Computed values

ZnSiPAs in R3m by LDA => electronic DOS in a window of about ±0.4 eV centered on the Fermi energy 0.262 states/eV per atom
ordered In0.5Ga0.5Te in R-3m, Pb_In, 1/7 substitution by r²SCAN => electronic DOS in a window of about ±0.4 eV centered on the Fermi energy 0.369 states/eV per atom
RbSrAu10 in P6/mmm by r²SCAN (remark: doubtful) => electronic DOS in a window of about ±0.4 eV centered on the Fermi energy 0.318 states/eV per atom, enthalpy of mixing ΔH_mix from the P6/mmm end members RbAu5 and SrAu5 8.183 meV per atom
MnPd in Pm-3m by LDA (remark: doubtful) => electronic DOS in a window of about ±0.4 eV centered on the Fermi energy 0.626 states/eV per atom
NbTa5C3 in Cm by GGA-PBEsol => electronic DOS in a window of about ±0.4 eV centered on the Fermi energy 0.404 states/eV per atom
Ni2P in P31m by GGA-PBE => electronic DOS in a window of about ±0.4 eV centered on the Fermi energy 0.557 states/eV per atom
AlTlNi6N2 in P4/mmm by PW91 => electronic DOS in a window of about ±0.4 eV centered on the Fermi energy 0.551 states/eV per atom
InPt5As in P4/mmm, Hg_In, 1/4 substitution by GGA-PBE => electronic DOS in a window of about ±0.4 eV centered on the Fermi energy 0.277 states/eV per atom
beta-Nb2N in P-31m, V_N^0 (site 1 of 2), 27-atom simulation cell by r²SCAN => electronic DOS in a window of about ±0.4 eV centered on the Fermi energy 0.487 states/eV per atom
SbNbS4 in P-6m2, Hf_Nb, 1/4 substitution by PBE+D3(BJ) => electronic DOS in a window of about ±0.4 eV centered on the Fermi energy 0.567 states/eV per atom
NbZrC2 in P4/mmm by LDA => electronic DOS in a window of about ±0.4 eV centered on the Fermi energy 0.306 states/eV per atom
A15 IrTi3, Pt_Ir, 1/8 substitution by GGA-PBE => electronic DOS in a window of about ±0.4 eV centered on the Fermi energy 1.311 states/eV per atom
Si2CGe in R3m, As substituting for C, 1 in 7 by PW91 => electronic DOS in a window of about ±0.4 eV centered on the Fermi energy 0.207 states/eV per atom
NbPS in Immm, P_i^0, 30-atom simulation cell by GGA-PBEsol => electronic DOS in a window of about ±0.4 eV centered on the Fermi energy 0.435 states/eV per atom
Ag5Au in P-3m1, Li_Ag (site 2 of 3), 1/20 substitution by GGA-PBEsol (remark: doubtful) => electronic DOS in a window of about ±0.4 eV centered on the Fermi energy 0.256 states/eV per atom
ZrTa2C3 in P-3m1, neutral Ta vacancy, 24-atom cell by GGA-PBE => electronic DOS in a window of about ±0.4 eV centered on the Fermi energy 0.258 states/eV per atom